First-principles data

Calculations on one HF molecule in amorphous SiO2 (at one cell's bottleneck, in a ring of 8 Si and 8 O atoms, centred 2.17 Å from the nearest atom of the undisturbed glass, closest contact H to O 1.58 Å) with r2SCAN+rVV10 (remark: a learned potential made the glass) yield a site-to-site jump distance across the barrier of 3.6 Å, a maximum net displacement of a glass atom in the jump over the barrier of 0.1 Å, an activation energy for that single hop out of the shallower well (coarser computational settings) of 0.25 eV and a saddle-point energy of that single hop relative to its lower-energy endpoint (lower-precision settings) of 0.33 eV. Calculations on an N atom (bonded to 2 C, and to Cu of the surface) of intact adsorbed pyridine on clean Cu(111) (coverage = 1.14/nm2) with RPBE ΔSCF on r2SCAN+rVV10 geometries (remark: its lab check passed, but had no case like this) yield a N 1s core-level binding energy relative to EF (calibrated against one experimental peak) of 399.11 eV. With transition-state theory on PBE0-D3(BJ), we obtain for the gas-phase reaction Te(OEt)2 → Te(OH)(OEt) + C2H4 (remark: not checked against measurements) a log10(k∞/s⁻¹) at 200 °C of -12.2, a log10(k∞/s⁻¹) at 300 °C of -7.6 and a log10(k∞/s⁻¹) at 400 °C of -4.3. With PBE0-D3(BJ)//ωB97X-D3(BJ), we obtain for the reaction NiCl2(NH3)(g) + e⁻ → NiCl2(g) + NH3⁺(g) + 2e⁻ (remark: not checked against measurements) a thermochemical reaction threshold ΔE(0 K) of 11.21 eV.